clean W(110), (2,4-dimethylpentadienyl)(ethylcyclopentadienyl)ruthenium adsorbed, 1.13 nm² cell / r2SCAN+rVV10 (remark: crowded by its periodic images; the adsorbed molecule has a nearly broken bond) / energy change on adsorption of the intact molecule (negative if bound) -4.43 eV
a-SiO$_{2}$ slab with 4.1 surface OH per nm², TaCl5 adsorbed on a full inhibitor layer of (dimethylamino)trimethylsilane (bound by SiMe3(NMe2) + H* → SiC3H9* + C2H7N; 2.8 per nm²), less one molecule per cell,, 1.45 nm² cell / r2SCAN+rVV10 (remark: not checked against measurements; one patch of a glass that a learned potential made; the slab has a lower form) / energy change on adsorption of the intact molecule (negative if bound) -0.85 eV
clean Ru(0001), dicarbonyl(cyclopentadienyl)(ethyl)ruthenium adsorbed on a full inhibitor layer of butanethiol (bound by BuSH → C4H9S* + ½ H2; 5.7 per nm²), less one molecule per cell,, 1.57 nm² cell / optB88-vdW//r2SCAN+rVV10 (remark: not checked against measurements) / energy change on adsorption of the intact molecule (negative if bound) -0.81 eV
amorphous Si$_{3}$N$_{4}$, surface groups: 4.3 NH$_{2}$/nm² + 4.3 NH/nm², tricarbonyl(cycloheptatriene)molybdenum adsorbed on a full inhibitor layer of acetylacetone (enol) (bound by Hacac + NH2* → C5H7O2* + NH3; 3.4 per nm²), 1.16 nm² cell / optB88-vdW//r2SCAN+rVV10 (remark: not checked against measurements; one patch of a glass that a learned potential made; the slab has a lower form) / energy change on adsorption of the intact molecule (negative if bound) -0.81 eV
a-HfO$_{2}$ slab with 6.7 surface OH per nm², dichlorobis(cyclopentadienyl)hafnium adsorbed on a full inhibitor layer of acetylacetone (enol) (bound by Hacac + OH* → C5H7O2* + H2O; 3.3 per nm²), 1.19 nm² cell / optB88-vdW//r2SCAN+rVV10 (remark: not checked against measurements; one patch of a glass that a learned potential made) / energy change on adsorption of the intact molecule (negative if bound) -0.94 eV
a-Al$_{2}$O$_{3}$ slab with 7.2 surface OH per nm², dicarbonyl(methylcyclopentadienyl)(nitrosyl)molybdenum adsorbed on a full inhibitor layer of acetic acid (bound by AcOH + OH* → C2H3O2* + H2O; 5.4 per nm²), 1.11 nm² cell / HSE06-D3(BJ)//r2SCAN+rVV10 (remark: not checked against measurements; one patch of a glass that a learned potential made; the reference layer relaxed to a lower form; the slab has a lower form) / energy change on adsorption of the intact molecule (negative if bound) -0.65 eV